Simulation summary

HSE06 + transition-state theory with r2SCAN prefactors predicts that a single H substituting for one O in amorphous Ga–Zn oxide of composition Ga:Zn = 1:5 (averaged across sites) (remark: a learned potential made the glass; not checked against measurements) has a log10 of the rate in Hz at 250 °C for the lowest-barrier hop that takes H off a metal and into a hydroxyl, charge +1 of 0.7. HISS + transition-state theory with r2SCAN prefactors gives interstitial H in amorphous In-Sb oxide (In:Sb = 5:1) (mean over sites) (remark: a learned potential made the glass; not checked against measurements; in r2SCAN it would probably ionise first at some sites) a base-10 logarithm of the transition-state-theory rate (per second) of the lowest-barrier H hop between metal neighbors, q = -1, 100 °C of 5.0, a base-10 logarithm of the transition-state-theory rate (per second) of the lowest-barrier H hop between metal neighbors, q = -1, 250 °C of 7.3 and a base-10 logarithm of the transition-state-theory rate (per second) of the lowest-barrier H hop between metal neighbors, q = -1, 400 °C of 8.6. r2SCAN + transition-state theory predicts that a substitutional chlorine impurity (Cl_O) in amorphous In-Ga-Zn-O of composition In:Ga:Zn = 10:1:1 (averaged across sites) (remark: a learned potential made the glass; not checked against measurements; a lower hop is often missed; one hop doesn't show how mobile it is) has a lg of the lowest-barrier Cl migration-hop rate in s⁻¹, charge +1, at 100 °C of -9.8, a lg of the lowest-barrier Cl migration-hop rate in s⁻¹, charge +1, at 250 °C of -3.2 and a lg of the lowest-barrier Cl migration-hop rate in s⁻¹, charge +1, at 400 °C of 0.5. HISS + transition-state theory with r2SCAN prefactors predicts that vacant O site in amorphous In–Ga oxide (In:Ga = 1:5) (averaged across sites) (remark: a learned potential made the glass; not checked against measurements; leaves out hops that are too fast for the theory, which lowers the mean) has a lg(k/s⁻¹) of lowest-barrier vacancy hopping at 100 °C in charge state +2 of 1.1, a lg(k/s⁻¹) of lowest-barrier vacancy hopping at 250 °C in charge state +2 of 4.5 and a lg(k/s⁻¹) of lowest-barrier vacancy hopping at 400 °C in charge state +2 of 6.4. r2SCAN + transition-state theory gives (N<sub>2</sub>)_i in a-InZnO (In:Zn = 5:1) (mean over sites next to voids) (remark: a learned potential made the glass; not checked against measurements; a lower hop is often missed; one hop doesn't show how mobile it is) a log10 of the lowest-barrier hop rate per second for N<sub>2</sub> migration, charge 0, at 100 °C of -11.6, a log10 of the lowest-barrier hop rate per second for N<sub>2</sub> migration, charge 0, at 250 °C of -4.7 and a log10 of the lowest-barrier hop rate per second for N<sub>2</sub> migration, charge 0, at 400 °C of -0.8. HSE06 + transition-state theory with r2SCAN prefactors predicts that interstitial fluorine in amorphous indium gallium zinc oxide (In:Ga:Zn = 1:1:4) (averaged across sites) (remark: a learned potential made the glass; not checked against measurements; a lower hop is often missed; one hop doesn't show how mobile it is) has a lg of the lowest-barrier F migration-hop rate in s⁻¹, charge -1, at 100 °C of 1.8, a lg of the lowest-barrier F migration-hop rate in s⁻¹, charge -1, at 250 °C of 4.9 and a lg of the lowest-barrier F migration-hop rate in s⁻¹, charge -1, at 400 °C of 6.6. HSE06 + transition-state theory with r2SCAN prefactors predicts that a single H substituting for one O in amorphous In–Hf oxide of composition In:Hf = 5:1 (averaged across sites) (remark: a learned potential made the glass; not checked against measurements; in r2SCAN it would probably ionise first at some sites) has a base-10 logarithm of the transition-state-theory rate (per second) of the lowest-barrier H hop between metal neighbors, q = +1, 100 °C of -3.6, a base-10 logarithm of the transition-state-theory rate (per second) of the lowest-barrier H hop between metal neighbors, q = +1, 250 °C of 1.0 and a base-10 logarithm of the transition-state-theory rate (per second) of the lowest-barrier H hop between metal neighbors, q = +1, 400 °C of 3.6. r2SCAN + transition-state theory predicts that O interstitial defect in a low-density amorphous InGaZnO<sub>4</sub> network (5.24 g cm⁻³) (averaged across sites) (remark: a learned potential made the glass; not checked against measurements; it may sooner change its charge at most sites; a lower hop is often missed) has a log10 of the lowest-barrier hop rate per second, charge 0, O-O bond passing to another pair of O, at 100 °C of -0.8, a log10 of the lowest-barrier hop rate per second, charge 0, O-O bond passing to another pair of O, at 250 °C of 3.2 and a log10 of the lowest-barrier hop rate per second, charge 0, O-O bond passing to another pair of O, at 400 °C of 5.4.